DFT results

* the gas-phase dissociation WHF5⁺ (rearranged) → WF5 + H⁺: ωB97M-V//ωB97X-D3(BJ) (remark: not checked against measurements) dissociation energy at 0 K 6.50 eV
* removal of one neutral CO fragment from the free MoBr2(CO)2⁻ ion to leave MoBr2(CO)⁻: ωB97M-V//ωB97X-D3(BJ) (remark: not checked against measurements) dissociation energy at 0 K 1.92 eV
* gas-phase dissociation HfCp2Me2⁻ → HfCpMe2⁻ + Cp: ωB97M-V//ωB97X-D3(BJ) (remark: not checked against measurements; more diffuse functions might bind the anion more; the ion is at best metastable) dissociation energy at 0 K 4.15 eV
* the gas-phase dissociation CF3CH2CH3⁺ → CF3CH2⁺ (rearranged) + CH3, parent molecule: 1,1,1-trifluoropropane: ωB97M-V//ωB97X-D3(BJ) (remark: not checked against measurements) dissociation energy at 0 K 1.36 eV
* the gas-phase dissociation SnCl4(NCMe)⁻ (in loosely held pieces) → SnCl3(NCMe)⁻ (as loosely held pieces) + Cl, NCMe: acetonitrile: ωB97M-V//ωB97X-D3(BJ) (remark: not checked against measurements) dissociation energy at 0 K 1.82 eV
* Cd + F⁺ dissociation channel of gas-phase CdF⁺: ωB97M-V//ωB97X-D3(BJ) (remark: not checked against measurements) dissociation energy at 0 K 11.12 eV
* gas-phase dissociation HfCpMe3⁺ → HfMe3⁺ + Cp: ωB97M-V//ωB97X-D3(BJ) (remark: not checked against measurements) dissociation energy at 0 K 2.58 eV
* the gas-phase dissociation CFBr2⁻ → CFBr + Br⁻: ωB97M-V//ωB97X-D3(BJ) (remark: not checked against measurements) dissociation energy at 0 K 0.91 eV
* gas-phase dissociation Ru(allyl)Cl(CO)⁻ → RuCl(CO)⁻ + allyl: ωB97M-V//ωB97X-D3(BJ) (remark: not checked against measurements) dissociation energy at 0 K 2.45 eV
* anion dissociation (IrF3(NH2)⁻ → IrF2(NH2)⁻ + F, gas phase): ωB97M-V//ωB97X-D3(BJ) (remark: not checked against measurements) dissociation energy at 0 K 4.91 eV
* the gas-phase dissociation AsOCl2⁻ → AsOCl + Cl⁻: ωB97M-V//ωB97X-D3(BJ) (remark: not checked against measurements) dissociation energy at 0 K 1.91 eV
* gas-phase dissociation EtSH⁻ (in loosely held pieces) → CH2SH + CH3⁻, parent molecule: ethanethiol: ωB97M-V//ωB97X-D3(BJ) (remark: not checked against measurements; the ion is at best metastable) dissociation energy at 0 K 2.81 eV
* the gas-phase dissociation SeCl(OiPr)⁻ → Se(OiPr)⁻ + Cl: ωB97M-V//ωB97X-D3(BJ) (remark: not checked against measurements) dissociation energy at 0 K 2.51 eV
* the gas-phase dissociation PdOBr⁻ → PdBr + O⁻: ωB97M-V//ωB97X-D3(BJ) (remark: not checked against measurements; unsure, as CCSD(T) disagrees) dissociation energy at 0 K 4.04 eV
* gas-phase dissociation Ga(MeCp)Me⁺ → GaMe⁺ + MeCp: ωB97M-V//ωB97X-D3(BJ) (remark: not checked against measurements) dissociation energy at 0 K 3.71 eV
* gas-phase dissociation InMe2(NHtBu)⁻ → InMe(NHtBu) + CH3⁻: ωB97M-V//ωB97X-D3(BJ) (remark: not checked against measurements) dissociation energy at 0 K 3.00 eV
* V + F⁺ dissociation channel of gas-phase VF⁺: ωB97M-V//ωB97X-D3(BJ) (remark: not checked against measurements; a ground state's spin is unsure) dissociation energy at 0 K 15.66 eV
* removal of one neutral CO fragment from the free IrH(CO)4⁻ ion to leave IrH(CO)3⁻: ωB97M-V//ωB97X-D3(BJ) (remark: not checked against measurements) dissociation energy at 0 K 0.27 eV
* gas-phase dissociation ZrCl(OMe)⁺ → ZrCl + OCH3⁺ (rearranged): ωB97M-V//ωB97X-D3(BJ) (remark: not checked against measurements; a ground state's spin is unsure) dissociation energy at 0 K 5.95 eV
* gas-phase dissociation AlMe(hfac)⁺ → Al(hfac) + CH3⁺, hfac: hexafluoroacetylacetonato: ωB97M-V//ωB97X-D3(BJ) (remark: not checked against measurements) dissociation energy at 0 K 5.80 eV
* gas-phase dissociation Mo(NMe2)2⁻ → Mo(NMe2) + NMe2⁻: ωB97M-V//ωB97X-D3(BJ) (remark: not checked against measurements) dissociation energy at 0 K 3.24 eV
* gas-phase dissociation Pt(MeCp)⁺ → Pt + MeCp⁺: ωB97M-V//ωB97X-D3(BJ) (remark: not checked against measurements; a ground state's spin is unsure) dissociation energy at 0 K 3.65 eV
* elimination of neutral CO from gaseous Ru(CO)4(N2)⁻ (a loosely bound anionic complex) to form Ru(CO)3(N2)⁻: ωB97M-V//ωB97X-D3(BJ) (remark: not checked against measurements) dissociation energy at 0 K 1.26 eV
* gas-phase dissociation S2F2⁺ → SF⁺ + SF, parent molecule: disulfur difluoride: ωB97M-V//ωB97X-D3(BJ) (remark: not checked against measurements) dissociation energy at 0 K 3.23 eV
* the gas-phase dissociation SnH3(NHtBu)⁺ → SnH2(NHtBu)⁺ + H: ωB97M-V//ωB97X-D3(BJ) (remark: not checked against measurements) dissociation energy at 0 K 1.85 eV
* the gas-phase dissociation CrOF4⁺ (rearranged) → CrOF3 + F⁺: ωB97M-V//ωB97X-D3(BJ) (remark: not checked against measurements; the double hybrid and the other functionals disagree; spin-contaminated) dissociation energy at 0 K 6.52 eV
* gas-phase dissociation AlMe(OiPr)⁻ → Al(OiPr) + CH3⁻: ωB97M-V//ωB97X-D3(BJ) (remark: not checked against measurements) dissociation energy at 0 K 2.39 eV
* the gas-phase dissociation GaFCl2⁺ → GaFCl + Cl⁺: ωB97M-V//ωB97X-D3(BJ) (remark: not checked against measurements) dissociation energy at 0 K 5.38 eV
* the gas-phase dissociation TaF5(SMe2)⁻ → TaF4(SMe2)⁻ (as loosely held pieces) + F: ωB97M-V//ωB97X-D3(BJ) (remark: not checked against measurements) dissociation energy at 0 K 5.44 eV
* the gas-phase dissociation SeH(NMe2)⁺ → Se(NMe2) + H⁺: ωB97M-V//ωB97X-D3(BJ) (remark: not checked against measurements) dissociation energy at 0 K 8.46 eV
* gas-phase dissociation HfCp2F2⁺ → HfCp2F⁺ + F: ωB97M-V//ωB97X-D3(BJ) (remark: not checked against measurements) dissociation energy at 0 K 3.67 eV
* As(OH)⁺ → As⁺ + OH (gas phase): ωB97M-V//ωB97X-D3(BJ) (remark: not checked against measurements; an atom's spin-orbit lowering may be too small) dissociation energy at 0 K 4.52 eV